Simulation summary

With HSE06, we obtain for KLa3GeTe3 in I4132 a calculated band gap of 0.59 eV.
With r2SCAN, we obtain for Zr5Hg2Tl2C2N2 in P-3m1 a volumetric mass density of 9.73 g/cc, an energy relative to competing phases of 35 meV per atom, a cohesive energy per atom of 5.47 eV/atom and a DOS at the Fermi level of 0.48 per eV per atom.
Calculations on K8Zn4Ge4O15(O2) in P21 with r2SCAN yield a volumetric mass density of 3.78 g/cc, an energy relative to competing phases of 33 meV per atom and a cohesive energy per atom of 4.11 eV/atom.
With r2SCAN, we obtain for ordered Zr0.5Ti0.5NiGe in P-4m2 a volumetric mass density of 7.04 g/cc, an energy relative to competing phases of 21 meV per atom and a cohesive energy per atom of 5.35 eV/atom.
With r2SCAN, we obtain for Li2Pt2Ti2O9 in P-1 a net magnetic moment μ of 0.00 μB per atom.
Calculations on ordered Hg0.25Cd0.5Zn0.25Te in P-4m2 with r²SCAN+rVV10 yield an enthalpy of formation of -0.42 eV/atom.
With the study of a defect in HSE06 (with r²SCAN's lattice and size correction), we obtain for an interstitial H atom (H_i) in Zn2Be3Te5 in Cmc21 a donor level below the CBM (HSE06) of 2.02 eV, an acceptor transition level of the defect above the valence band maximum (HSE06) of 0.51 eV, a HSE06-calculated depth ΔE of the deepest defect level from the closer of E_c and E_v of 0.51 eV and a HSE06 formation energy of H_i⁺ at the VBM (H2 gas reference) of 1.55 eV.
Calculations on monoclinic FeAsO4 in P21/c with HSE06 yield a calculated band gap of 4.15 eV.
Calculations on a neutral Mo vacancy (V_Mo) in ordered ErW0.125Mo0.875O3 in P21/c with r²SCAN+U (remark: 4f moments left out) yield a ΔM_tot per vacancy of 2 μ_B.
Calculations on CaCdBe2F8 in I-4m2 with r2SCAN yield a volumetric mass density of 3.76 g/cc, an energy relative to competing phases of -1 meV per atom and a cohesive energy per atom of 4.91 eV/atom.
With r2SCAN, we obtain for MnB4 (manganese tetraboride) in Pnnm an enthalpy of formation of -0.23 eV/atom.
With r2SCAN, we obtain for cubic SFMO a maximum local moment m_max of 3.74 μ_B, a magnetisation μ_0M of 0.38 T, an absolute DOS spin polarization at E_F of 100 % and an energetic preference for ferromagnetism over the lowest-lying alternative ordering of 17 meV per magnetic atom. Experiment gives Sr2FeMoO6 (tetragonal double perovskite, I4/m) a saturation magnetisation of 0.339 T (low temperature).
With HSE06, we obtain for LiTlMg2Zn4S8 in P-42m a calculated band gap of 2.72 eV.
Calculations on AsS2 in P21 with r²SCAN+rVV10 yield a modulus of rigidity of 12 GPa and a Young's modulus of 30 GPa.
With HSE06, we obtain for LiSr2OsO6 in I4/m a calculated band gap of 0.29 eV.
With r2SCAN, we obtain for the Y4Pt9Al24 (111) surface in Amm2 a surface formation energy of 1.72 J/m².